Simulation summary

Compound; Space group; System; Functional; Surface energy σ [J/m²]
orthorhombic Ir-Rh compound IrRh; Pmmn, #59; (110) facet, 6.6 Å thin film; DFT-PBEsol; 2.6
tetragonal scandium hafnium tantalum oxide (ScHfTaO6); P42nm, #102; (100) facet, 9.6 Å thin film; DFT (r2SCAN); 1.3
tetragonal Mo-Ru-Ni compound Mo2RuNi; I4/mmm, #139; (100) facet, 5.7 Å thin film; PET-OMat-S (machine-learned potential); 2.8
stannite-type Cu2HgGeTe4; -; (100) facet, 15.3 Å thin film; DFT (r2SCAN); 0.5
monoclinic In-Sn compound In2Sn; C2/m, #12; (110) facet, 8.4 Å thin film; DFT (r2SCAN); 0.3
cubic cesium uranium bromide (Cs2UBr6); Fm-3m, #225; (111) facet, 19.1 Å thin film; PBEsol+SOC; 0.0
rhombohedral strontium gold nitride (Sr2AuN); R3m, #160; (11-20) facet, 3.8 Å thin film; DFT-PBEsol; 0.5
orthorhombic silver tin selenide (Ag2SnSe3); Cmc21, #36; (010) facet, 7.3 Å thin film; DFT (r2SCAN); 0.1